DFT (PBEsol) predicts that Al substituting for Zn in Zr3Pt2PdZn3 (P31m) (1 in 9) has a density of states within about 0.4 eV of the Fermi level of 0.614 states/eV per atom.

HSE12 predicts that PtTiSe$_4$ (C2/m, monoclinic) has a calculated band gap of 1.02 eV.

DFT (r2SCAN) predicts that Cr$_3$Ti$_2$Zr$_2$N$_7$ (R3m, rhombohedral) has a density of states within about 0.4 eV of the Fermi level of 0.259 states/eV per atom, a spin polarisation near the Fermi level of -23.71 % and a largest spin moment on one atom of 2.501 μB.

MACE-MPA-0 (machine-learned potential) predicts that Ir3Co4 (R3m) has an energy of formation of 0.08 eV/atom.

optB88-vdW predicts that Zr substituting for Hf in Mg2Hf2Pt3 (R-3m) (1 in 8) has a density of states within about 0.4 eV of the Fermi level of 0.460 states/eV per atom.

MACE-MPA-0 (machine-learned potential) predicts that a (100)-oriented CrB-type YGe surface (8.5 Å thick) has a surface energy of 1.38 J/m2.

DFT (r2SCAN) predicts that a Si$_{Ti}^{0}$ center (next to 3 Ni, 7 Si and 2 Ti) in Ni$_3$Ti$_3$HfSi$_5$ (Pm, monoclinic) (24-atom simulation cell) (remark: doubtful: a reported test of magnetic order or of stability may not show what is said of it) has a largest shift of a host atom of 1.491 Å.

DFT (r2SCAN) predicts that a V$_{Ba}^{0}$ center (next to 3 I, 1 Pd and 2 Se) in PdBa$_4$SeI$_2$ (P2/m, monoclinic) (32-atom simulation cell) has a density of states within about 0.4 eV of the Fermi level of 0.581 states/eV per atom.

PET-OMAD-S (machine-learned potential) gives Bi$_3$InAu$_2$Pd$_{10}$ (Pmmm, orthorhombic) a volume of 16.9 Å³/atom.

BEEF-vdW gives a neutral N interstitial in Mn4GeS8 (R-3m) (26-atom cell) a density of states within about 0.4 eV of the Fermi level of 0.560 states/eV per atom, a spin polarisation near the Fermi level of -19.29 %, a net spin moment of the cell of 25.5 μB and a largest spin moment on one atom of 3.717 μB.

MVS predicts that a (110)-oriented Nb$_2$Fe$_2$O$_7$ surface (C2/m, monoclinic) (10.0 Å thick) has a largest spin moment on one atom of 3.665 μB.

MACE-MPA-0 (machine-learned potential) predicts that Mn$_5$Si (P4/mmm, tetragonal) has a lowest optical phonon at the zone centre (negative if imaginary) of 106.3 cm⁻¹.

hybrid DFT (HSE06) predicts that a (100)-oriented slab of Ca$_4$Sr$_8$Ba (film thickness ~7 Å, plane indexed on the ordered lattice, Eu replacing the outermost Ca atoms) has a work function of 2.56 eV.

r2SCAN+D3(BJ)+SOC predicts that Hf2NbMoC4 (R3m) (remark: doubtful: it includes the strain energy of another functional's geometry) has an energy of formation of -0.74 eV/atom.

DFT (PBEsol) gives a (11$\bar{2}$0)-oriented Ta$_2$SrO$_6$ surface (P$\bar{3}$1m, trigonal) (5.3 Å thick) an ionization energy of 6.72 eV.

SevenNet-0 (machine-learned potential) predicts that the (001) surface of BaMgO2 (Pnma) (12.0 Å film) has a surface energy of 0.75 J/m2.